DFT-HSE06 run on tetragonal CoAl2S4 (space group I4_1/amd), Ge(Al), 1-in-8 replacement (remark: not the ground state; doubtful: it includes the strain energy of another functional's geometry) finished: substitution energy = 3.10 eV
rVV10 run on monoclinic Ti2SnPtSe8 (space group C2/m) finished: volume per atom = 23.6 Å3/atom